Simulation summary

* GST124 in No. 160: DFT-LDA computed minimum vertical band gap 0.196 eV
* 2H-cuprous aluminate in No. 194: revPBE computed minimum vertical band gap 2.544 eV
* SnGeSeTe, sheet, +2% uniaxial strain along a shortest lattice vector: DFT-LDA computed minimum vertical band gap 0.749 eV
* CaCdHg₆S₈ in No. 111, at 2 GPa: HSE06@PBE computed minimum vertical band gap 1.083 eV
* Sn3GeO4 in C2/m: HSE06@PBE computed minimum vertical band gap 2.736 eV
* InAl3N4 in P3m1, at 8 GPa: DFT (PBEsol) computed minimum vertical band gap 1.480 eV
* SnSiO₄ in No. 65, -1.6% biaxial strain in the (100) plane: GW (G0W0@PBE) computed minimum vertical band gap 4.026 eV
* Na₂TaNbO₆ in No. 146, +1% biaxial strain in the (0001) plane: AM05 computed minimum vertical band gap 2.681 eV
* PbZnI₄ in No. 166: HSE06 hybrid DFT computed minimum vertical band gap 2.884 eV
* ZnGaAlO₄ in No. 74, +1.5% biaxial strain in the (100) plane: PBE0@PBE computed minimum vertical band gap 5.572 eV
* Ge2SbAsTe5 in P3m1: HSE06@PBE (remark: doubtful: the step to a band edge, which was taken from another method's bands, may not hold here) computed minimum vertical band gap 0.414 eV
* brookite (titania), +3.6% shear strain between [010] and [001]: LAK computed minimum vertical band gap 2.870 eV [measured: unstrained TiO2 (brookite, Pbca): band gap = 3.2 eV (direct)]